Computed values

[hybrid DFT (HSE06)] wurtzite CdS (P63mc), Be on Cd's site: only stable charge state = 0.00 e